Crystal; Case; Functional; Remark; σ_peak (O K-edge absorption, 1st of 3 peaks) [Mb]; Absolute height of the 2nd of 3 peaks in the oxygen K-edge absorption spectrum [Mb]; O K-edge absorption cross section at the 3rd of 3 peaks [Mb]
amorphous InGaZnO4 of low density (5.24 g/cm³); "O atom (neighbours Ga at 1.84 Å (which has 4 O), In at 2.11 Å (5 O), In at 2.12 Å (4 O); 2.98 Å from the defect) at an O vacancy (charge +2; the missing O was bonded to 2 In and 2 Zn; nearest metals Zn at 2.3 Å, In at 2.5 Å, Zn at 3.1 Å, Ga at 3.3 Å and In at 3.3 Å), 1 eV broadening, energy scale calibrated to ZnO's measured peak"; r2SCAN with half a core hole; "not checked against measurements; a learned potential made the glass"; 0.77; 1.19; 0.39